Calculated properties

With rSCAN, we obtain for a P atom occupying an As lattice site (site 1 of 4) in orthorhombic Al5GaAs6 in No. 25 (1 out of 12) (remark: doubtful: it includes the strain energy of another functional's geometry) an energy of substitution of -0.18 eV.
With PBEsol+D3(BJ), we obtain for a cubic Mg(311) slab in No. 225 (5.4-Å-thick slab) an E_vac − EF of 3.73 eV. Experiment gives Mg (hcp, P63/mmc) a work function of 3.66 eV.